| Crystal | Space group | Theory | Atomic volume [Å3/atom] |
|---|---|---|---|
| Al3InN3As | R3m, #160 | vdW-DF2 | 15.4 |